Simulation summary

Calculations on Sc vacancy in ScSiTe3 in P-31m with r²SCAN+rVV10 with HSE06 band edges (remark: further charges may be stable) yield a charge-state transition level (+/0) referenced to the VBM of 0.47 eV, a charge-state transition level (+/0) under the CBM of 0.77 eV, a charge-state transition level (0/-) referenced to the VBM of 0.59 eV, a charge-state transition level (0/-) under the CBM of 0.65 eV, a charge-state transition level (-/2-) referenced to the VBM of 0.86 eV and a charge-state transition level (-/2-) under the CBM of 0.38 eV.
Calculations on interstitial H in Y2ZnSe4 in Fd-3m with DD-RSH-CAM (remark: further charges may be stable) yield a charge-state transition level (+/-) referenced to the VBM of 1.34 eV and a charge-state transition level (+/-) under the CBM of 0.09 eV.
With HSE06, we obtain for a Se interstitial in SrIn2Se4 in Fddd a charge-state transition level (2+/0) referenced to the VBM of 0.68 eV, a charge-state transition level (2+/0) under the CBM of 1.87 eV, a charge-state transition level (0/2-) referenced to the VBM of 1.86 eV and a charge-state transition level (0/2-) under the CBM of 0.69 eV.
Calculations on a vacancy on the Se sublattice in CdAlAsSe in R3m with HSE06 yield a charge-state transition level (2+/0) referenced to the VBM of 0.58 eV and a charge-state transition level (2+/0) under the CBM of 1.43 eV.
With HSE06, we obtain for S-site P in B3 BeS a charge-state transition level (+/0) referenced to the VBM of 0.44 eV, a charge-state transition level (+/0) under the CBM of 3.65 eV, a charge-state transition level (0/-) referenced to the VBM of 1.39 eV and a charge-state transition level (0/-) under the CBM of 2.70 eV.
With HSE06, we obtain for Ge-site Al in beta-GeS2 (4e (0.17, 0.69, 0.78)) a charge-state transition level (+/0) referenced to the VBM of 0.55 eV, a charge-state transition level (+/0) under the CBM of 2.92 eV, a charge-state transition level (0/-) referenced to the VBM of 0.60 eV and a charge-state transition level (0/-) under the CBM of 2.87 eV.
Calculations on Mg on the K site in ordered KMgAs0.5P0.5 in P4mm (Wyckoff site 1b, x = 0.5, y = 0.5, z = 0.28) with r²SCAN+rVV10 with HSE06 band edges yield a charge-state transition level (+/0) referenced to the VBM of 1.51 eV, a charge-state transition level (+/0) under the CBM of 0.76 eV, a charge-state transition level (0/-) referenced to the VBM of 2.00 eV and a charge-state transition level (0/-) under the CBM of 0.27 eV.
With HSE06, we obtain for the O–As complex (O_{i}–As_{Si}) in α-quartz SiO2 a charge-state transition level (+/0) referenced to the VBM of 2.27 eV, a charge-state transition level (+/0) under the CBM of 5.51 eV, a charge-state transition level (0/-) referenced to the VBM of 2.86 eV and a charge-state transition level (0/-) under the CBM of 4.92 eV.
Calculations on a vacancy on the Te sublattice in Cd2ZnTe2Se in Cmc21 with HSE06 yield a charge-state transition level (2+/0) referenced to the VBM of 0.90 eV and a charge-state transition level (2+/0) under the CBM of 0.85 eV.
Calculations on the Y–Al complex (Y_{Ge}–Al_{Ge}) in α-quartz GeO2 with HSE06 (remark: Al_Ge–Y_Ge can rearrange into a lower defect; the host may rearrange around Al_Ge–Y_Ge(+2)) yield a charge-state transition level (2+/0) referenced to the VBM of 0.23 eV and a charge-state transition level (2+/0) under the CBM of 5.24 eV.
With HSE06, we obtain for Bi-site Sn in sillenite-type Bi12GeO20 a charge-state transition level (+/-) referenced to the VBM of 2.11 eV and a charge-state transition level (+/-) under the CBM of 1.51 eV.
With r²SCAN with HSE06 band edges, we obtain for Ra-site K in Ra2B5O9I in Pnn2 (4c lattice site at (0.22, 0.55, 0.15) in reduced coordinates) (remark: further charges may be stable) a charge-state transition level (0/-) referenced to the VBM of 1.40 eV and a charge-state transition level (0/-) under the CBM of 3.95 eV.
Calculations on Cr on Cu's site in 2H-CuAlO2 in P63/mmc with r²SCAN with HSE06 band edges yield a charge-state transition level (+/0) referenced to the VBM of 1.44 eV, a charge-state transition level (+/0) under the CBM of 2.05 eV, a charge-state transition level (0/-) referenced to the VBM of 3.17 eV and a charge-state transition level (0/-) under the CBM of 0.32 eV.
With HSE06, we obtain for a vacancy on the Ge sublattice in Pb3GeO5 in P21 a charge-state transition level (3+/2+) referenced to the VBM of 0.39 eV, a charge-state transition level (3+/2+) under the CBM of 2.91 eV, a charge-state transition level (-/2-) referenced to the VBM of 1.40 eV, a charge-state transition level (-/2-) under the CBM of 1.91 eV, a charge-state transition level (2-/4-) referenced to the VBM of 1.79 eV and a charge-state transition level (2-/4-) under the CBM of 1.52 eV.
Calculations on Ta-site W in monoclinic RbTaO3 (atomic position 4i: 0.26, 0, 0.7) with HSE06 yield a charge-state transition level (+/0) referenced to the VBM of 3.69 eV, a charge-state transition level (+/0) under the CBM of 1.44 eV, a charge-state transition level (0/-) referenced to the VBM of 4.85 eV and a charge-state transition level (0/-) under the CBM of 0.28 eV.
Calculations on Hg-site Li in HgCd2S3 in Cmc21 with DD-RSH-CAM yield a charge-state transition level (+/-) referenced to the VBM of 0.54 eV and a charge-state transition level (+/-) under the CBM of 1.52 eV.
Calculations on S on F's site in hexagonal RbMgF3 in P63/mmc (site 12k at 0.17 0.33 0.58) with r²SCAN with HSE06 band edges yield a charge-state transition level (0/-) referenced to the VBM of 5.24 eV and a charge-state transition level (0/-) under the CBM of 4.06 eV.
With r²SCAN with HSE06 band edges, we obtain for N on the Al site in ordered Sc0.25Al0.75N in Cm (Wyckoff position 2a (0.49, 0, 0.49)) a charge-state transition level (2+/0) referenced to the VBM of 1.63 eV, a charge-state transition level (2+/0) under the CBM of 3.39 eV, a charge-state transition level (0/-) referenced to the VBM of 2.92 eV, a charge-state transition level (0/-) under the CBM of 2.11 eV, a charge-state transition level (3-/4-) referenced to the VBM of 4.62 eV and a charge-state transition level (3-/4-) under the CBM of 0.41 eV.
With r²SCAN+rVV10 with HSE06 band edges, we obtain for Sc on the Ba site in BaAgScSe3 in P21/m a charge-state transition level (+/0) referenced to the VBM of 1.39 eV and a charge-state transition level (+/0) under the CBM of 0.03 eV.
With r²SCAN with HSE06 band edges, we obtain for Ge vacancy in Zn2GeSiN4 in P21 a charge-state transition level (-/2-) referenced to the VBM of 2.87 eV, a charge-state transition level (-/2-) under the CBM of 1.28 eV, a charge-state transition level (3-/4-) referenced to the VBM of 3.67 eV and a charge-state transition level (3-/4-) under the CBM of 0.49 eV.
With r²SCAN+rVV10 with HSE06 band edges, we obtain for Ag-site Sr in AgCuInGaTe4 in I-4 a charge-state transition level (+/0) referenced to the VBM of 1.10 eV and a charge-state transition level (+/0) under the CBM of 0.01 eV.
With DD-RSH-CAM, we obtain for O-site Cl in BaTi4O9 in Pmmn (4e (0.25, 0.6, 0.94)) (remark: further charges may be stable) a charge-state transition level (+/0) referenced to the VBM of 4.02 eV and a charge-state transition level (+/0) under the CBM of 1.66 eV.
Calculations on an O interstitial in Mg2GeO4 in Imma with HSE06 yield a charge-state transition level (+/0) referenced to the VBM of 1.16 eV, a charge-state transition level (+/0) under the CBM of 3.77 eV, a charge-state transition level (0/2-) referenced to the VBM of 3.30 eV and a charge-state transition level (0/2-) under the CBM of 1.63 eV.
Calculations on Zn on the P site in Mg2ZnP2 in P3m1 (Wyckoff position 1a (0, 0, 0.61)) with HSE06 (remark: further charges may be stable) yield a charge-state transition level (-/2-) referenced to the VBM of 1.38 eV, a charge-state transition level (-/2-) under the CBM of 0.27 eV, a charge-state transition level (2-/3-) referenced to the VBM of 1.58 eV and a charge-state transition level (2-/3-) under the CBM of 0.07 eV.